Calculated properties

We ran DFT (r2SCAN) on La2AgAu3Zn4 (space group P-4m2) and found that its (ρλ)_max (worst transport axis) is 27.0 ×10⁻¹⁶ Ω m². We ran DFT (r2SCAN) on BaAuSnGe2 (space group I4mm, tetragonal) and found that its (ρλ)_max (worst transport axis) is 54.5 ×10⁻¹⁶ Ω m².